Computed values

crystal	case	method	remark	energy barrier for polarization reversal [meV per formula unit]
polar orthorhombic (space group No. 29) Hf0.5Zr0.5O2 co-substituted with Al (6.25% of cation sites) and Sc (6.25% of cation sites) plus compensating O-site vacancies (3.12% of O sites)	zero pressure, single Hf14Zr14Al2Sc2O62 SQS realization, lowest switching path found with all atoms free to move independently, 32 f.u.	DFT (LDA)	not checked against measurements; a more distorted form of the stress-free polar phase is lower; its saddle is one of uniform reversal	45.7